formula	space group	system	theory	remark	result
cubic SiC	F-43m	CTB on (111), a rotation twin, with 10×10²⁰ free holes per cm³	LDA on r2SCAN geometries	not checked against measurements	fault energy -15.6 mJ/m²
cubic GaN	F-43m	(111) ISF	r2SCAN with an RPA correction	-	fault energy -64.4 mJ/m²
GaAs	P63mc	I3 (T2) stacking fault on (0001)	r2SCAN	not checked against measurements	fault energy -57.2 mJ/m²; fault energy before relaxation -55.2 mJ/m²
cubic Cu	Fm-3m	four-layer hexagonal inclusion on (111), both faces together	r2SCAN	not checked against measurements	fault energy 106 mJ/m²; fault energy before relaxation 106 mJ/m²
cubic InAs	F-43m	anti-phase boundary on the (110) plane, after sliding sideways from the ideal structure, under 2% tensile biaxial strain in the plane	r2SCAN	not checked against measurements	fault energy 408 mJ/m²
cubic Pd	Fm-3m	CTB on (111), under 3% compressive strain along the plane's normal, counting the work against that constant stress	r2SCAN	not checked against measurements	fault energy 99.5 mJ/m²
cubic Ru	Fm-3m	(111) ISF, under 2% compressive biaxial strain in the plane	RPBE on r2SCAN geometries	not checked against measurements	fault energy -402 mJ/m²
ZnS	F-43m	antiphase boundary on (110), after sliding sideways from the ideal structure, with 2×10²⁰ free electrons per cm³	PBEsol on r2SCAN geometries	not checked against measurements	fault energy 2267 mJ/m²
cubic CdTe	F-43m	CTB on (111), a rotation twin, with 2×10²⁰ free electrons per cm³	HSE06 on r2SCAN geometries	not checked against measurements; the cell has little or no gap	fault energy 5.3 mJ/m²
cubic GaP	F-43m	anti-phase boundary on the (110) plane, after sliding sideways from the ideal structure, with 10×10²⁰ free holes per cm³	r2SCAN	not checked against measurements	fault energy 464 mJ/m²
AlN	P63mc	I2 stacking fault on (0001), under 3% compressive strain along the plane's normal, counting the work against that constant stress	r2SCAN	not checked against measurements	fault energy 316 mJ/m²
CdS	P63mc	I2 stacking fault on (0001), under 2% compressive biaxial strain in the plane	HSE06 on r2SCAN geometries	not checked against measurements	fault energy 8.2 mJ/m²
cubic Ag	Fm-3m	(111) ISF, under 3% tensile strain along the plane's normal, counting the work against that constant stress	r2SCAN	not checked against measurements	fault energy 11.4 mJ/m²
Cu3Au	Pm-3m	superlattice intrinsic stacking fault on (111), with a shift of 1/3[-1-12], under 2% tensile biaxial strain in the plane	PBEsol on r2SCAN geometries	the same calculation in r2SCAN missed its lab check	fault energy 84.9 mJ/m²